Calculated properties

Q: What does rev-vdW-DF2 give for a two-dimensional crystal of In2SeS (two stacked monolayers, same orientation, sulfur over hollow sites) (remark: doubtful)?
A: The ionization potential is 5.86 eV.

Task: estimate the DFT (PBEsol) result for monoclinic BiBaO3 (space group C2/m, no. 12).
Answer: formation energy -1.94 eV per atom

Q: What does HSE06 hybrid DFT give for PtRuMo2Si2 (space group P2_1/c, no. 14) (SL with (m, n) = (2, 2))?
A: The computed band gap is 0.00 eV.

Q: What does MACE-MPA-0 (machine-learned potential) give for Zn2Ru2Cr (space group I4/mmm, no. 139)?
A: The formation energy is -0.02 eV per atom.

Q: What does LDA (VWN) give for NbSeS (space group R3m, no. 160) (SL with (m, n) = (1, 1))?
A: The computed band gap is 0.00 eV.

Q: What does DFT (PBEsol) give for CoScBC (space group Pmm2, no. 25) (SL with (m, n) = (1, 1))?
A: The mean density of states in a window of roughly ±0.4 eV centred on EF is 0.560 states/eV per atom, the modulus of rigidity (Hill average) is 69.44 GPa, the aggregate Young's modulus Y (VRH) is 181.9 GPa, the ν_VRH is 0.310, the polycrystalline P-wave velocity is 7.168 km s⁻¹ and the vt (polycrystal) is 3.763 km s⁻¹.

Q: What does HSE06 hybrid DFT give for BiHgSrNa (space group F-43m, no. 216)?
A: The computed band gap is 0.60 eV.

In experiments on Ga2Ho (P6/mmm), the ordered moment is 9.5 μB (for Ho, 4.2 K).
Q: What does DFT (PBEsol) give for Ga2Ho (space group Fd-3m, no. 227)?
A: The largest local spin magnetic moment μ_spin is 3.506 Bohr magnetons.

Q: What does optB88-vdW give for Al2CoTi2 (space group I4mm, no. 107) (remark: doubtful: it includes the strain energy of another functional's geometry)?
A: The formation energy is -0.47 eV per atom.

Task: estimate the r2SCAN meta-GGA result for NbScC2 (space group P6_3/mmc, no. 194).
Answer: mean density of states in a window of roughly ±0.4 eV centred on EF 0.252 states/eV per atom

Q: What does HSE06 hybrid DFT give for Pb2RuFeNb2Li2 (space group P-4m2, no. 115) (SL with (m, n) = (2, 2))?
A: The average volume per atom is 15.3 Å^3/atom.

Q: What does DFT (PBEsol) give for V4Hf2AsP (space group C2/m, no. 12) (SL with (m, n) = (2, 2))?
A: The computed band gap is 0.00 eV.

Task: estimate the PBEsol+SOC result for PbAgLa (space group P6_3mc, no. 186).
Answer: computed band gap 0.00 eV

Q: What does EAM (force field) give for TiTa (space group P-3m1, no. 164) (SL with (m, n) = (2, 2))?
A: The average volume per atom is 17.8 Å^3/atom.

Q: What does r2SCAN meta-GGA give for SrSnN2 (space group I-42d)?
A: The average volume per atom is 17.1 Å^3/atom.

Task: estimate the r2SCAN meta-GGA result for Ag2Pd2Rh2ZrHf (space group Pmmm, no. 47) (SL with (m, n) = (2, 2)).
Answer: mean interatomic distance between hafnium and its 12 nearest neighbouring atoms 2.840 angstrom

Q: What does optB86b-vdW give for CsGeI3 (space group R3m, no. 160) (remark: doubtful: the k-mesh, or the interpolation on it, may be too coarse)?
A: The electron effective mass m* is 0.24 m_0.

When TlCuSe2 (I-42d) is measured, the formation enthalpy is -97.91 kJ/mol (298 K, EMF).
Task: estimate the HSE06 hybrid DFT result for chalcopyrite TlCuSe2 (remark: doubtful: it includes the strain energy of another functional's geometry).
Answer: formation energy -0.32 eV per atom

Q: What does r2SCAN meta-GGA give for Au3K2CsAs2 (space group R-3m, no. 166)?
A: The electron effective mass m* is 0.25 m_0.

Q: What does r2SCAN meta-GGA give for K6OSeS (space group P-3m1, no. 164) (SL with (m, n) = (2, 2))?
A: The strong-absorption onset (α = 10 μm⁻¹) is 3.347 eV, the R(589 nm) is 11.36 %, the refractive index at 589 nm is 2.017, the 589 nm extinction coefficient is 0.001, the refractive index at 193 nm is 1.552 and the 193 nm extinction coefficient is 1.575.

Q: What does r2SCAN meta-GGA give for CoRh2W (space group Ama2, no. 40)?
A: The mean density of states in a window of roughly ±0.4 eV centred on EF is 0.569 states/eV per atom, the near-EF spin polarization is -6.55 % and the largest local spin magnetic moment μ_spin is 1.399 Bohr magnetons.

Task: estimate the BLYP result for LuLaBaO2 (space group Pmmn, no. 59) (SL with (m, n) = (2, 2)).
Answer: mean density of states in a window of roughly ±0.4 eV centred on EF 0.816 states/eV per atom

Task: estimate the AM05 result for InAgSeS (space group R3m, no. 160) (SL with (m, n) = (1, 1)).
Answer: formation energy -0.30 eV per atom

Task: estimate the DFT (PBEsol) result for Pd4TeS (space group P-6m2) (1 + 1 superlattice).
Answer: vt (polycrystal) 1.533 km s⁻¹ and Debye temperature derived from elastic moduli 200.6 K